Computed values

Q: What does HSE06 on r2SCAN geometries give for diamond (Fd-3m structure) in which tellurium substitutes for 1.56% of the carbon atoms (2.8×10²¹ impurities per cubic centimeter) (periodic dopant array, charge state q = 0, cell fixed to the undoped r2SCAN lattice, local symmetry 3m, no SOC) (remark: not checked against measurements; another form is close in energy, and other methods may prefer it)?
A: The average energy above the valence band maximum of the Te d level in the conduction band is 5.77 eV, the lower edge of the resonant Te d level in the CB with respect to the VBM is 5.61 eV, the Te d-level top in the CB (relative to VBM) is 5.96 eV, the occupancy of the Te d level in the conduction band is 0.0 % and the fraction of the conduction-band Te d level localized on Te is 30 %.